formula & symmetry & system & functional & remark & result \\
\hline
uncovered (111) face of copper & - & N atom (bonded to 3 C and Al) of intact adsorbed AlH3(NMe3), adsorption density 1.14 nm⁻² & r²SCAN on r²SCAN+rVV10 geometries & at best metastable, as a reacted form is lower & initial-state Bader charge of N (no core hole) -1.28 e \\
reconstructed clean β-Si$_3$N$_4$(0001) & - & one impact of a neutral 50 eV Ar atom, polar angle 55° from the surface normal, flight line 0.82 Å from N 0.5 Å down from the top and 1.53 Å from Si 1.9 Å down from the top, slab temperature 0 K & PBEsol on r²SCAN geometries & not checked against measurements; one trajectory, not a mean & post-impact energy of the relaxed slab and all species leaving it, kinetic energy excluded, with respect to the original slab and the isolated projectile 5.73 eV \\
Os adatom on Au(100) & - & - & transition-state theory on PBEsol with r²SCAN+rVV10's prefactor & the same calculation in r2SCAN+rVV10 missed its lab check on barriers; the adatom is metastable, as it's lower once it enters or rearranges the surface; the prefactor is assumed, and may be tenfold off & rate constant k$_{ex}$(25 °C) per path for exchange with a surface atom 3.1e+10 s⁻¹; rate constant k$_{ex}$(100 °C) per path for exchange with a surface atom 8.2e+10 s⁻¹ \\
near-interface V_O–H complex for SiO$_2$ on Si$_{0.75}$Ge$_{0.25}$(110) pseudomorphically strained to Si & - & 0.3 Å deep in a-SiO$_2$, measured from interface 1 & DFT-HSE06 & one site in one model; shallow levels aren't counted & energetically favoured charge state with E$_F$ at the top of the Si$_{0.75}$Ge$_{0.25}$ valence band 1 e; equilibrium charge state with E$_F$ at the conduction band edge of Si$_{0.75}$Ge$_{0.25}$ -1 e \\
amorphous Ga-Zn mixed oxide with a molar Ga-to-Zn ratio of 2:1 & - & O atom (bonded to 3 Ga; 3.72 Å from the defect) at interstitial H (charge +1; as a hydroxyl; nearest metals Ga at 2.4 Å, Zn at 2.5 Å, Ga at 2.6 Å, Ga at 3.0 Å and Ga at 3.1 Å) & LAK on r²SCAN geometries & such values missed their lab check; a learned potential made the glass & C_Q (e²qQ/h) of ¹⁷O 5.77 MHz \\
H-covered Ge(110) with one adatom bound to each topmost Ge & - & etch step (*Ge)Ge(OH)3 + H2O(g) + NH3(g) → *GeH + Ge(OH)4(g) + NH3(g) (H2O breaking the last Ge-Ge back bond, with NH3 as the proton's relay; once the site has reacted with 2 H2O), simulation cell of 1.36 nm² & HSE06-D3(BJ)//r²SCAN+rVV10 & r2SCAN+rVV10 missed its lab check on barriers; may include the relief of strain in an etched pit & energy barrier for the reverse reaction, starting from an intermediate 1.35 eV \\
[Co(C$_2$H$_7$NO)$_2$(H$_2$O)$_2$]³⁺(aq) & - & octahedral, singlet, ligand bound by 2 alcohol OH and 2 amine N, protonated at coordinated alcohol O ×2; ligand, in any protonation state: ethanolamine & ωB97M-V/SMD//B3LYP-D4 with 12 explicit outer waters & - & total IAO charge on the outer water molecules 0.71 e \\
the gas-phase ion-pair formation e⁻ + Ti(C5Me5)H3 → TiH3⁻ + C5Me5⁺ + e⁻ & - & - & r²SCAN-D4//ωB97X-D3(BJ) & not checked against measurements & minimum energy thermochemically required for the reaction at 0 K 9.38 eV \\
solid Ti(C10H24N2P)2(NMe2)2 (C10H24N2P has SMILES CN(C)P(=[N-])(C(C)(C)C)C(C)(C)C) & - & molecular crystal, space group P21/c, Z = 4 in the primitive cell & rev-vdW-DF2 & - & ⟨Ti–N⟩ 1.907 angstrom; smallest intermolecular H–H separation 2.16 angstrom; minimum intermolecular C–H distance 2.84 angstrom; smallest intermolecular C–C separation 3.52 angstrom \\
sphalerite-type cadmium telluride & - & Cu interstitial (Cu$_\text{i}$), ground-state configuration along the migration path & DFT-r2SCAN & a rival form or path lies close; not checked against measurements & minimum eigenvalue of the elastic dipole tensor P(q = +1), electron chemical potential at the VBM (positive for a defect that expands the host) 2.4 eV; middle eigenvalue of the elastic dipole tensor, charge state +1, E$_F$ at the valence band maximum (positive for lattice expansion) 2.4 eV; maximum eigenvalue of the elastic dipole tensor P$_{ij}$ for q = +1 and E$_F$ = E$_{VBM}$ (positive = expansive) 4.8 eV \\
Si(OH)$_2$(NH$_2$)$_2$ + H$_2$O$_2$ → NH$_3$ + Si(OH)$_2$(NH$_2$)(OOH) (in water) & - & in pure water, 1 M undissociated molecules, continuum solvation only & DLPNO-CCSD(T)/CBS//B3LYP-D4 plus ωB97M-V/SMD solvation & checked against only a few measurements & free-energy change ΔG from reactants to products at 25 °C -27.7 kJ mol⁻¹ \\
bare β-Ga2O3(010) & - & ordered monolayer of the amine C8H19N (R-NH2 → RNH2*, R = octyl) & rev-vdW-DF2 & not checked against measurements; the uncoated surface has a lower, rebuilt form; a small difference, which magnifies errors; at one density or more, includes a rearrangement of the surface & differential reaction energy per molecule from 1.46 to 2.91 molecules/nm² (negative = favorable) -2.0 eV; differential reaction energy per molecule from 2.91 to 4.37 molecules/nm² (negative = favorable) -1.9 eV \\
polar orthorhombic (Pca21) HfO2 with Al on 6.25% of the cation sites and H on 3.12% of the anion sites & - & stress-free, one quasi-random Hf30Al2O62H2 cell, single domain, axis 1 the long one and 3 along the polarization as counted from fluorite & DFT-r2SCAN & not checked against measurements & stiffness tensor element c$_{44}$ 95 GPa; stiffness tensor element c$_{55}$ 76 GPa; stiffness tensor element c$_{66}$ 121 GPa \\
the reaction SiH3Cl* → SiH3* + Cl* on Co/Si-terminated CoSi(100) precovered with 1.9 (EtCp) per nm² & - & 1.56 nm² cell & harmonic transition-state theory on optB88-vdW//rev-vdW-DF2 & the same calculation in rev-vdW-DF2 missed its lab check on clean surfaces' barriers; it may split as it lands & log10 of the forward rate coefficient in s⁻¹ at 200 °C 9.1; log10 of the forward rate coefficient in s⁻¹ at 300 °C 9.7; log10 of the forward rate coefficient in s⁻¹ at 400 °C 10.2 \\
alpha-cristobalite SiO$_2$ (101) surface carrying 4.9 × 10¹⁴ single silanols/cm² & - & band of the O-H stretch of hydrogen-bonded OH bonded to Si (one mode per cell) at the reacting site after the step O-HfI3* + H2S → O-HfI2(SH)* + HI (earlier: HfI4 binds at O-H and loses I as HI), in-plane cell area of 1.6 nm² & r²SCAN+rVV10 & not checked against measurements; the product may have lower forms & integrated IR absorption intensity per cell, polarised along the surface normal 210 km/mol \\
the gas-phase protolysis Pt(MeCp)(CH3)3 + CH3C(O)OH → Pt(CH3C(O)O)(MeCp)(CH3)2 + CH4 & - & - & r²SCAN-D4//ωB97X-D3(BJ) & the same calculation in ωB97M-V missed its lab check on transition metals' reaction enthalpies & enthalpy of reaction at 298 K -31.9 kJ mol⁻¹ \\
the transition state for diffusion of S into the Rh(100) surface & - & 1.7 S atoms/nm², between its most stable site on the surface and that 2.15 to 4.3 Å deep & rev-vdW-DF2 & the saddle leads to a state with a displaced host atom & S height above the topmost atoms of the clean surface -1.59 angstrom; minimum S–Rh interatomic distance 2.24 angstrom; Bader net atomic charge Q(S) -0.21 e \\
O interstitial near the amorphous HfO$_2$/monolayer MoS$_2$ interface & - & at a depth of 3.7 Å in amorphous HfO$_2$ from interface 2, bonded to 1 Hf + 1 O for q = +1 and to 3 Hf for q = -2 & HSE06+D3(BJ) & one site in one model; the defect moves or rebonds away from this site; its depth differs with its charge; this method missed its lab check; includes rebonding & offset ΔQ of the potential energy minima in the configuration coordinate diagram, 0/-2 24.5 amu^½ Å \\
amorphous In-Ga-Zn oxide (In:Ga:Zn = 3:1:2) & - & In atom (bonded to 6 O; 2.48 Å from the defect) at interstitial H (charge -1; as a hydroxyl; nearest metals In at 2.5 Å, In at 2.6 Å, Zn at 2.6 Å, Zn at 2.7 Å and Zn at 2.7 Å) & DFT-r2SCAN & not checked against measurements; a learned potential made the glass; metals trap two of the electrons, and in HSE06 such forms are almost never as stable as charge +1; includes a lasting rearrangement of the glass; without the cell's charged background, about 0.2 eV higher per unit of positive charge; with the core hole its sign may differ & initial-state chemical shift of the In 1s binding energy from its mean in the defect-free film -0.01 eV; initial-state chemical shift of the In 1s XPS binding energy from the same atom's defect-free value 0.42 eV \\
reaction ZrBr4(g) + 13/6 [AlI3]2(g) + 13/2 H2(g) → ZrAl3(s) + 4/3 AlBr3(g) + 13 HI(g) & - & - & rev-vdW-DF2 & this method missed its lab check, putting depositions too far uphill & ΔE$_{rxn}$ (electronic) 13.52 eV; ΔG at 200 °C with each gas at 1 bar 9.76 eV; ΔG at 300 °C with each gas at 1 bar 9.08 eV; ΔG at 400 °C with each gas at 1 bar 8.41 eV \\
amorphous-state GaF$_3$ & - & reaction Ga(Me2amd)* + F* + H(Me2amd)(g) → Ga(Me2amd)2* + HF(g) (Me2amd = N,N'-dimethylacetamidinate) at a top Ga atom (originally bonded to 5 F), surface area of 1.39 nm² per cell & r²SCAN+rVV10 & not checked against measurements; one site of one small amorphous model & reaction energy of the ligand's uptake -0.34 eV \\
surface reaction CH$_3$CH(CH$_3$)OH* → CH$_3$C(CH$_3$)OH* + H* on the (110) face of molybdenum with 1.1 preadsorbed C6H5CH3 per nm² & - & in-plane cell area 1.75 nm² & rev-vdW-DF2 & - & length of the breaking C-H bond in the transition state 1.51 angstrom; magnitude of the TS imaginary frequency with the slab atoms held fixed 1057 1/cm; net Bader charge on the adsorbate in the activated complex -0.41 e; ΔZPE‡ (forward) -0.18 eV \\
silicon-I & - & substitutional In atom paired with a substitutional Te atom (In$_\text{Si}$–Te$_\text{Si}$), total magnetic moment 0 μB for q = +1 and 1 μB for q = 0 & DFT-HSE06 & depends on the cell's size & (+1/0) charge transition level above the VBM 1.06 eV; donor ionization energy (+1/0) 0.07 eV \\
the aqueous cleavage of the Sn-N bond of Sn(OH)3-NHSn(OH)3 (a cluster model of the oxidised surface of a nitride of Sn) by acid hydrolysis with H3O⁺ & - & 3 further explicit waters, etchant at 1 mol/L, hydrolysis & LC-ωPBE-D3(BJ)/SMD//B3LYP-D4 & this method missed its lab check; the change with temperature is unreliable; rough, as its top isn't a saddle; the metal has fewer neighbors than in many solids, so may react far more easily than its film; the metal may hold too few waters; ωB97M-V's barriers on metals are below measured ones; forms with a further bridge, which can be much lower, were left out & log10 of the per-bond transition state theory rate in s⁻¹ at 80 °C in 1 M etchant 2.8; log10 of the per-bond transition state theory rate in s⁻¹ at 160 °C in 1 M etchant 4.6 \\
4H-silicon carbide & P6$_3$mc, hexagonal & As substitutional on Si paired with a P substitutional on C (As$_\text{Si}$–P$_\text{C}$), C at the h site, Si at the k site, total moment 0 μB for q = +2 and 1 μB for q = +1, metastable geometry for q = +2 & DFT-HSE06 & the same atoms are lower as another defect; one charge is never the lowest (negative U); the pair isn't bound at some charges; such energies were too low in their lab check & E$_{opt}$ (vertical), electron photoionization to the conduction band from charge +1 1.34 eV; vertical PL energy, valence band hole captured by the defect at q = +1 1.80 eV \\
corundum (aluminum oxide) & - & C substitutional on O paired with an Y substitutional on Al (C$_\text{O}$–Y$_\text{Al}$), charge +3, spin 1/2, about C1 symmetry, nucleus: O with 4 Al at 1.84 to 1.96 Å, 2.52 Å from the atom with the most spin & DFT-HSE06 & the sign means little, as η is near 1 & C$_Q$(¹⁷O) 2.13 MHz; asymmetry parameter η 0.90 \\
hydroxylated monoclinic HfO$_2$(-111) with terminal and bridging OH densities of 2.3 and 2.3 nm⁻² respectively & - & band of the Hf-O stretch of OH bonded to Hf (one mode per cell) at the reacting site before the step O-H* + TaCl5 → O-TaCl4* + HCl, in-plane cell area of 1.3 nm² & DFT-PBEsol & not checked against measurements; less sure, as it couples to atoms that were held; rough, from few k-points & absolute IR intensity A per cell (E ∥ surface, both directions summed) 28 km/mol \\
a-InGaZnO (In:Ga:Zn = 1:1:4) & - & O atom (bonded to 1 Ga and 2 Zn; to 1 Ga and 3 Zn without the defect; 3.89 Å from the defect) at interstitial H (charge +1; as a hydroxyl; nearest metals Zn at 2.4 Å, In at 2.5 Å, Zn at 2.5 Å, In at 2.6 Å and Zn at 2.7 Å) & DFT-r2SCAN & such values missed their lab check; a learned potential made the glass; includes a lasting rearrangement of the glass & C_Q (e²qQ/h) of ¹⁷O 4.14 MHz; electric field gradient asymmetry parameter 0.56 \\
amorphous In-Ga mixed oxide with a molar In-to-Ga ratio of 1:2 & - & In atom (bonded to 5 O; 2.44 Å from the defect) at interstitial H (charge +1; as a hydroxyl; nearest metals Ga at 2.3 Å, In at 2.4 Å, In at 2.6 Å, Ga at 2.7 Å and In at 2.9 Å) & DFT-r2SCAN & such values missed their lab check, which had only other elements; a learned potential made the glass & ¹¹⁵In quadrupole coupling C_Q (eQV_zz/h) -186 MHz; electric field gradient asymmetry parameter 0.81 \\
reaction Ru(dmbd)(CO)3* → Ru(dmbd)(CO)2* + CO* on Al-terminated RuAl(100) precovered with 22.3 Ru per nm² & - & 1.61 nm² cell, dmbd: 2,3-dimethylbutadiene & rev-vdW-DF2 & this method missed its lab check on clean surfaces' barriers; the search may have missed a lower arrangement of the layer; it binds differently on the clean surface & transition-state energy relative to that on the clean surface, both referenced to the gas phase -4.68 eV \\
C_O in a stack of (010)-oriented m-HfO$_2$ between (001)-oriented TiN electrodes with an O excess of 3.7 nm⁻² & - & distance to the outermost electrode plane 9.9 Å, interface 1, in HfO$_2$ (monoclinic), coordination 3 Hf, sheet density 9.4×10¹³ cm⁻² & DFT-HSE06 & one site in one model; not checked against measurements & ΔE$_{form}$ (Fermi level of the electrode, bulk graphite and O$_2$ molecule references) 8.86 eV \\
amorphous In-Zn mixed oxide with a molar In-to-Zn ratio of 2:1 & - & Zn atom (bonded to 4 O; 2.36 Å from the defect) at interstitial H (charge +1; as a hydroxyl; nearest metals Zn at 2.4 Å, In at 2.8 Å, In at 2.8 Å, In at 2.9 Å and In at 3.2 Å) & HSE06 on r²SCAN geometries & such values missed their lab check; a learned potential made the glass & C_Q(⁶⁷Zn) 26.5 MHz \\